Computed values

Compound  System  Method  Remark  Distance between the attacked Na and the leaving O [Å]  Separation between the Na under attack and the incoming molecule's N [Å]  Distance d(N–H) between the molecule's N and the H being transferred [Å]  Interatomic distance between the departing O and the migrating H [Å]
amorphous-phase Na2Si2O5  reaction Na-O + NH3 → Na-NH2 + H-O of one molecule with one Na-O bond, at one 2.33 Å bond picked as typical, with the attacked Na bonded to 5 O, and the leaving O to 1 Si and 3 Na at angles of 94°, 101° and 113° to the bond, with the molecule beside it, before it reacts  r²SCAN+rVV10  a learned potential made the glass; other bonds change too  2.25  2.66  1.03  4.28